First-principles data

Compound & Space group & System & Functional & Remark & Top optical phonon [cm⁻¹] \\
\hline
LiSnAs & R-3m & -3% biaxial strain in the (10-10) plane & r2SCAN & without LO-TO splitting & 361 \\